Computed values

| formula | theory | remark | formation enthalpy [eV per atom] |
|---|---|---|---|
| L12 PdPt3 | WC | doubtful: it includes the strain energy of another functional's geometry | -0.02 |